Q: What does r²SCAN give for wurtzite GaN with 12.5% Zn and 12.5% Ti on the cation sublattice (stress-free, one quasi-random Ga36Zn6Ti6N48 cell, uniform polarization reversal through the layered hexagonal structure) (remark: the same calculation in r2SCAN+rVV10 missed its lab check; real films switch at far lower fields)?
A: The ideal coercive field from the steepest point of the switching energy profile, forward is 29.3 MV/cm and the intrinsic switching field from the maximum slope of the energy path, backward is 30.1 MV/cm.

Task: estimate the HSE06 on r2SCAN geometries result for a Ga atom (bonded to 5 O at 1.85 to 2.15 Å) in amorphous Ga2O3 (defect-free, quenched sample 1) (remark: such values missed their lab check; a learned potential made the glass).
Answer: ⁷¹Ga NMR quadrupolar coupling parameter C_Q 18.2 MHz

Task: estimate the transition-state theory on rev-vdW-DF2//r2SCAN+rVV10 result for the reaction SiH2Cl2(g) → SiHCl2* + H* (dissociative adsorption) at the two atoms of one dimer (bare Si and bare Si) on clean Si(001)-2×1 (4-dimer supercell) (1.18 nm² cell) (remark: r2SCAN+rVV10 missed its lab check on barriers; a barrierless path may exist).
Answer: decadic logarithm of the rate per available site in 1/s, from the gas phase over the barrier, at 1 Torr and 400 °C 1.5, decadic logarithm of the rate per available site in 1/s, from the gas phase over the barrier, at 1 Torr and 600 °C 1.6, decadic logarithm of the rate per available site in 1/s, from the gas phase over the barrier, at 1 Torr and 800 °C 1.7, decadic logarithm of the rate per available site in 1/s, from the gas phase over the barrier, at 1 Torr and 1000 °C 1.8, lg(k/s⁻¹), adsorbed state → TS, at 400 °C 9.8 and lg(k/s⁻¹), adsorbed state → TS, at 600 °C 10.4

Q: What does ωB97M-V/SMD//B3LYP-D4 give for the aqueous cleavage of the Ge-Ge bond of GeH2(GeH3)-GeH3 (a cluster model of germanium) by water (helped by NH3) (3 further explicit waters, etchant at 1 mol/L, direct path with no adduct) (remark: this method missed its lab check; no saddle was found, so a constrained structure stands in for it)?
A: The free energy of the first transition state (Ge–O bond formation, Ge–Ge bond breaking and hydrogen transfer) with respect to the isolated reactants at 25 °C is 126.9 kJ/mol.

Task: estimate the ωB97X-D3(BJ) result for gaseous CaCl⁺ (singlet, cation of: calcium monochloride).
Answer: Hirshfeld atomic charge of Ca 1.30 e and Hirshfeld atomic charge of Cl -0.30 e

Task: estimate the RPBE on r2SCAN geometries result for Ti solute in Zr (zirconium) (No. 194) (remark: the same calculation in r2SCAN missed its lab check on differences between solutes).
Answer: equilibrium activation enthalpy of vacancy-assisted diffusion, with its most stable site as the zero of energy 2.88 eV

Q: What does r2SCAN+rVV10 + harmonic transition-state theory on rescaled r2SCAN geometries and vibrations give for N hopping between interstitial positions in PtAl2 (platinum dialuminide) (No. 225) (under 1 bar of N2, as if the solution stayed dilute and no compound formed) (remark: not checked against measurements; a lower, broken-up form of the interstitial isn't counted)?
A: The log₁₀ of the permeability Φ (atoms m⁻¹ s⁻¹) at 100 °C is -3.8, the log₁₀ of the permeability Φ (atoms m⁻¹ s⁻¹) at 400 °C is 6.1 and the log₁₀ of the permeability Φ (atoms m⁻¹ s⁻¹) at 800 °C is 10.7.

Q: What does transition-state theory on r2SCAN+rVV10 give for the reaction Ru(dmbd)(CO)3 → Ru(dmbd)(CO)2* + CO (Ru(dmbd)(CO)3 = tricarbonyl(2,3-dimethylbutadiene)ruthenium) at a full inhibitor layer of butylphosphonic acid (bound by BuPO3H2 + OH* → PC4H10O3* + H2O; 3.4 per nm²) on amorphous SiO2 surface bearing 4.1 OH groups per nm² (1.45 nm² cell, gas at 10 Pa) (remark: not checked against measurements; from a constrained structure, not a true saddle; one patch of a glass that a learned potential made; the final products' energy is unknown; the slab has a lower form; with estimated vibrations)?
A: The log10 of the net rate per site in s⁻¹ at 150 °C, ignoring competing reactions is -54.2, the log10 of the net rate per site in s⁻¹ at 250 °C, ignoring competing reactions is -44.0 and the log10 of the net rate per site in s⁻¹ at 350 °C, ignoring competing reactions is -37.1.